1. Cd$_{3}$Hg$_{4}$S$_{4}$Se$_{3}$ in R3m: SevenNet-l3i5+D3(BJ) (machine-learned potential) (remark: without LO-TO splitting) highest optical phonon frequency at Γ 270 cm-1
2. InGa$_{4}$P$_{5}$ in I$\bar{4}$: MACE-MPA-0 (machine-learned potential) Hill shear modulus 40.56 GPa, Young's modulus E in the Hill approximation 103.7 GPa, elastic stiffness coefficient c$_{11}$ 125.0 GPa, elastic stiffness coefficient c$_{12}$ 50.74 GPa, elastic stiffness coefficient c$_{13}$ 57.12 GPa, elastic stiffness coefficient c$_{33}$ 122.0 GPa